Calculated properties

With r²SCAN, we obtain for SrLaGa4 (P6/mmm) (species: N2) a negative of the reaction energy for N2 uptake of 2.67 eV per molecule and a first-step gravimetric N2 capacity of 2.8 %.